DFT results

We ran MACE-MPA-0 (machine-learned potential) on PtPd2Ni3Si3 (Pm) (under biaxial strain of +1% in the (001) plane) and found that its strain energy is 1.278 meV/atom and its average in-plane normal stress (+ tensile, − compressive) is 1.530 GPa.
When ordered Sc0.5In0.25Al0.25N (Pmmm) (at 15 GPa) is calculated with DFT-LDA, the theoretical smallest direct gap is 0.667 eV.
We ran PET-OMat-S (machine-learned potential) on ordered Cd0.5Zn0.5S (P3m1) (under biaxial strain of +1% in the (0001) plane) and found that its strain energy is 1.511 meV/atom and its average in-plane normal stress (+ tensile, − compressive) is 1.032 GPa.
When Ca4SbAs (I4mm) is calculated with PBE+D3, the C44 is 26.26 GPa, the VRH Poisson's ratio is 0.187, the longitudinal wave velocity of the polycrystalline aggregate is 4.746 km s⁻¹, the S-wave velocity of the polycrystalline material is 2.944 km s⁻¹ and the Debye temperature from elastic constants is 314.0 K.